3C-silicon carbide in F$\bar{4}$3m, vanadium-for-C substitution, charge +3, V relaxed off the site, like an interstitial beside a vacancy by DFT-r2SCAN -> length of each of the 3 shortest V–C contacts, counting neighbors of V and of its unrelaxed position 2.01 Å, longitudinal force constant between V and each of the 3 nearest C atoms neighboring it or its starting site 9.9 eV/Å², length of each of the 3 shortest V–Si contacts, counting neighbors of V and of its unrelaxed position 2.27 Å, longitudinal force constant between V and each of the 3 nearest Si atoms neighboring it or its starting site 13.4 eV/Å², vanadium–silicon separation for the 4th closest Si in the combined coordination environment of V and its unrelaxed site 3.49 Å, radial force constant for the 4th shortest V–Si contact (counting Si atoms neighbouring V or its unrelaxed site) -1.6 eV/Å²